DFT results

BeHfF6 (P1, triclinic) / rev-vdW-DF2 / cell volume per atom 11.3 Å^3/atom